Calculated properties

- InGaZnO4 (amorphous, low density, 5.53 g/cm³), O atom (bonded to 1 In, 1 Ga and 1 Zn; 2.73 Å from the defect) at an O vacancy holding one H (charge +1; as H on metal; the missing O was bonded to 3 In and 1 Ga; nearest metals Ga at 1.9 Å, In at 2.2 Å, In at 2.4 Å, In at 2.6 Å and Zn at 3.3 Å): HSE06 on r²SCAN geometries (remark: such values missed their lab check; a learned potential made the glass; includes a lasting rearrangement of the glass) ¹⁷O quadrupolar coupling constant C_Q 5.39 MHz